Calculated properties

With HSE06 ΔSCF on r2SCAN+rVV10 geometries, we obtain for an O atom (in C2H3O2; bonded to C; accepting an H bond from O) of reacted acetic acid (split into C2H3O2 (on Ta) and H (on O)) on amorphous Ta$_2$O$_5$ with 4.7 OH groups/nm² (0.79 nm⁻² coverage) (remark: not checked against measurements; one small patch, and a learned potential made the glass; the surface is metastable, as it has a lower form; other products may be lower) an O 1s XPS chemical shift referenced to the O atom bonded to C in the free AcOH molecule of -1.92 eV.

Calculations on an O atom (in C9H21O3Ti; bonded to C and Ti) of the adsorbed product of the step O-H* + Ti(OiPr)4 → O-Ti(OiPr)3* + iPrOH on chlorinated α-phase Al$_2$O$_3$(0001) bearing 5.1 terminal chlorine (Cl) and 5.1 bridging OH groups per nm² (0.73 nm⁻² coverage) with PBEsol ΔSCF on r2SCAN+rVV10 geometries (remark: not checked against measurements; the product may have lower forms) yield a ΔBE of O 1s with respect to O bonded to C and Ti in isolated gas-phase titanium tetraisopropoxide of 2.06 eV.

With HSE06 ΔSCF on r2SCAN+rVV10 geometries, we obtain for an O atom (bonded to H and O, and to Hf of the surface; donating an H bond to O) of intact adsorbed H2O2 on bare monoclinic-phase HfO$_2$ (-111) substrate (0.76 nm⁻² coverage) (remark: not checked against measurements; at best metastable, as a reacted form is lower; less sure, as electrons probably drifted into a level that the hole pulls down) an O 1s binding energy shift relative to the O atom bonded to H and O in gas-phase H$_2$O$_2$ of -2.55 eV.

With PBEsol ΔSCF on r2SCAN+rVV10 geometries, we obtain for an O atom (in HOZn; bonded to H and Zn, and to Zn of the surface) of the adsorbed product of the step O-ZnMe* + H2O → O-Zn(OH)* + CH4 (earlier: ZnMe2 binds at O-H and loses Me as CH4) on (0001)-oriented wurtzite-phase ZnO, surface-hydroxylated to 5.6 bridging OH groups/nm² (0.92 nm⁻² coverage) (remark: not checked against measurements; the slab has an unscreened polarization field; the product may have lower forms) an O 1s chemical shift referenced to the oxygen atom bonded to 2 H in the free H$_2$O molecule of -5.18 eV.

With PBEsol ΔSCF on HSE06 geometries, we obtain for an O atom (bonded to 4 Hf at 2.08 to 2.27 Å; 2.6 Å from the defect's centre; 2.5 Å into the monoclinic HfO2 from the interface) at an O vacancy (charge +2; 3.4 Å into the monoclinic HfO2 from the interface) in a stack of layer of (001)-oriented m-HfO$_2$ with an amorphous SiO$_2$ underlayer (remark: atoms' shifts narrowly missed their lab check; one small model of the interface; atoms move off their sites; the defect has rebonded away from its first site) a ΔBE (O 1s, same atom, with defect minus without) of 0.49 eV, an initial-state contribution to the O 1s core-level shift relative to the same atom without the defect of 0.50 eV and a final-state component of the O 1s CLS vs. the same atom in the defect-free cell of -0.01 eV.